{"formula": "cubic Zr₄Zn₂N", "sg": "Fd-3m, #227", "case": "(111) facet", "xc": "the study of adsorption in HSE06+D4 (starting from r2SCAN's structures)", "adsorption energy ΔE_H calculated with HSE06+D4 [eV]": -1.55}
{"formula": "rhombohedral Y₄GeS₃", "sg": "R-3m, #166", "case": "(01-15) facet", "xc": "DFT-r2SCAN", "specific surface energy [J/m2]": 0.90}
{"formula": "monoclinic ThTa₂O₇", "sg": "C2/m, #12", "xc": "the study of doping limits (r2SCAN, against HSE06's band edges)", "n-type doping limit below the conduction band minimum [eV]": -0.54, "p-type Fermi level limit above Ev [eV]": 1.70}
{"formula": "Li2TiO3", "sg": "C2/c", "xc": "DFT-HSE06", "formation energy from the elements [eV per atom]": -2.75, "measured": "Li2TiO3 (A): formation enthalpy -1670.7 kJ/mol, or -2.8859 eV/atom (298 K)"}
{"formula": "1T-GeTe2", "sg": "P-3m1", "xc": "r2SCAN+rVV10", "atomic volume [Å³ per atom]": 28.3}
{"formula": "orthorhombic SrSn₂O₃", "sg": "Pcca, #54", "xc": "G0W0 from r2SCAN, before the exciton", "calculated fundamental gap from G0W0 without electron–hole interaction [eV]": 3.72}
{"formula": "cubic Zr₆In₂N", "sg": "Fm-3m, #225", "xc": "DFT-r2SCAN", "density [g/cm^3]": 7.19, "ΔE vs. competing phases [meV atom⁻¹]": 79, "energy of cohesion [eV per atom]": 5.49, "N(EF) [per eV per atom]": 0.92}
{"formula": "rhombohedral BiInSe₃", "sg": "R3m, #160", "xc": "rev-vdW-DF2", "density [g/cm^3]": 6.83, "ΔE vs. competing phases [meV atom⁻¹]": 0}
{"formula": "monoclinic SiSeS", "sg": "P2₁/c, #14", "xc": "DFT-r2SCAN", "K0 [GPa]": 11}
{"formula": "tetragonal AgCuZnGeTe₄", "sg": "I-4, #82", "xc": "DFT-HSE06", "calculated bandgap [eV]": 0.42}
{"formula": "rhombohedral La₆IrO₁₂", "sg": "R-3, #148", "case": "(0001) facet", "xc": "r2SCAN+rVV10", "CBM depth below vacuum (semi-local functional) [eV]": 4.26, "depth of the valence band maximum below the vacuum level in semilocal DFT [eV]": 5.41}
{"formula": "monoclinic Th₂Ru", "sg": "C2/m, #12", "xc": "DFT-r2SCAN", "density [g/cm^3]": 11.87, "ΔE vs. competing phases [meV atom⁻¹]": 36, "energy of cohesion [eV per atom]": 6.46, "N(EF) [per eV per atom]": 0.93}
{"formula": "monoclinic NiTeO₄", "sg": "P2₁/c, #14", "xc": "r2SCAN+U+rVV10", "density [g/cm^3]": 6.35, "ΔE vs. competing phases [meV atom⁻¹]": -54}
{"formula": "tetragonal CeZr₃O₈", "sg": "I-42m, #121", "xc": "DFT-r2SCAN", "shear modulus G [GPa]": 50, "Young's modulus (Y) [GPa]": 137}
{"formula": "monoclinic W₂N₃", "sg": "Cm, #8", "case": "(130) facet", "xc": "DFT-r2SCAN", "specific surface energy [J/m2]": 2.57}
{"formula": "tetragonal Ca₂MgCu₂", "sg": "P4/mbm, #127", "xc": "r2SCAN+rVV10", "total magnetic moment per atom [μB per atom]": 0.00}
{"formula": "cubic ordered CdTe₀.₈₇₅Se₀.₁₂₅", "sg": "F-43m, #216", "case": "(110) facet", "xc": "r2SCAN+rVV10", "specific surface energy [J/m2]": 0.38}
{"formula": "Nb5Si2As", "sg": "I4/mcm", "case": "(105) surface", "xc": "DFT-r2SCAN", "specific surface energy [J/m2]": 2.36}
{"formula": "tetragonal ordered MgTe₀.₇₅Se₀.₂₅", "sg": "P-4m2, #115", "xc": "the study of doping limits (r2SCAN+rVV10, against HSE06's band edges)", "n-type doping limit below the conduction band minimum [eV]": -0.35, "p-type Fermi level limit above Ev [eV]": 0.33, "larger of the n-type and p-type doping limits [eV]": 0.33}
{"formula": "TcGaSi", "sg": "I4mm", "xc": "the study of doping limits (r2SCAN, against HSE06's band edges)", "n-type doping limit below the conduction band minimum [eV]": 0.22, "p-type Fermi level limit above Ev [eV]": 0.47, "larger of the n-type and p-type doping limits [eV]": 0.47}
{"formula": "rhombohedral Lu₂Co₃Al", "sg": "R-3m, #166", "case": "(0001) facet", "xc": "DFT-r2SCAN", "specific surface energy [J/m2]": 1.64}
{"formula": "tetragonal Cu₂ZnSnSe₄", "sg": "I-42m, #121", "case": "(110) facet", "xc": "DFT-r2SCAN", "specific surface energy [J/m2]": 0.45}
{"formula": "monoclinic LaAuZnAs₂", "sg": "Cm, #8", "xc": "r2SCAN+rVV10", "total magnetic moment per atom [μB per atom]": 0.00}
{"formula": "LaY3O6", "sg": "Ia-3", "case": "(111) surface, slab: large", "xc": "RPBE", "*OH adsorption energy ΔE from RPBE [eV]": 0.76}
{"formula": "rhombohedral GeV₁₆Si₇O₅₆", "sg": "R-3, #148", "xc": "DFT-r2SCAN", "calculated bandgap [eV]": 2.71}
{"formula": "tetragonal La₂Pd₅Ge₂", "sg": "P4/mmm, #123", "xc": "DFT-r2SCAN", "atomic volume [Å³ per atom]": 19.1}
{"formula": "BaEuO2", "sg": "R-3m", "xc": "DFT-r2SCAN", "remark": "the magnetic order is undecided", "highest magnetic moment on any atom [μ_B]": 6.56, "magnetization [T]": 0.00, "absolute spin polarisation at the Fermi level [%]": 0.00, "FM stabilisation energy against the most favourable competing order [meV per magnetic atom]": -2}
{"formula": "hexagonal Ca₃PbBr₈", "sg": "P6₃mc, #186", "xc": "HSEsol", "atomic volume [Å³ per atom]": 35.0}
{"formula": "monoclinic NbSe₃", "sg": "P2₁/m, #11", "case": "(001) facet", "xc": "r2SCAN+rVV10", "specific surface energy [J/m2]": 0.22}
{"formula": "triclinic Li₂Zn₅Si₅O₁₆", "sg": "P1, #1", "case": "V_O[0]", "xc": "r2SCAN+U", "vacancy-induced change in total magnetic moment [μ_B]": 0.00}
{"formula": "rhombohedral FePdF₆", "sg": "R-3, #148", "xc": "r2SCAN+U", "density [g/cm^3]": 4.55, "ΔE vs. competing phases [meV atom⁻¹]": 45}
{"formula": "Ba3Sc4O9", "sg": "R-3", "case": "gap: HSE06, wavelength: 589, thickness: 500", "xc": "r2SCAN with independent particles and HSE06's gap, at 589 nm", "refractive index at 589 nm (for photon energies below the direct gap)": 2.04, "birefringence at 589 nm (if below the direct band gap)": 0.062}